Simulation summary

At the r2SCAN level, CaNF (space group C2/m) shows a calculated smallest direct gap of 1.15 eV.
At the HSE06 level, LuMg(NO₃)₅ (space group #1) shows a calculated smallest direct gap of 5.76 eV, a volumetric mass density of 2.41 g/cm3 and an energy above the convex hull of competing phases of 7 meV atom⁻¹.
At the HSE06 level, B₂As (space group #12) shows a calculated smallest direct gap of 2.34 eV.
According to HSE06, Hg₂ICl (space group #113) has a calculated smallest direct gap of 1.41 eV and a calculated fundamental gap including spin–orbit effects of 1.17 eV.